Computed values

formula & symmetry & system & method & remark & result \\
\hline
Pd5Ag7 (100) & #12 & 12.9 Å thick film & optPBE-vdW & doubtful: it includes the strain energy of another functional's geometry & surface formation energy 1.21 J/m² \\
Cu8As (100) & #139 & 7.7 Å thick film & LDA & - & vacuum work function 4.63 eV \\
Sc10Sb5As3Se2 & #6 & - & LDA & doubtful: it includes the strain energy of another functional's geometry & mixing enthalpy with respect to I4/m Sc5Sb4Se and I4/m Sc5As4Se 24.09 meV/atom \\
ZnCoTe2O6 & #14 & - & r2SCAN+rVV10 & - & max. atomic spin moment m_s 2.622 μ_B; mixing enthalpy with respect to Pnma CoTeO3 and Pnma ZnTeO3 -0.085 meV/atom \\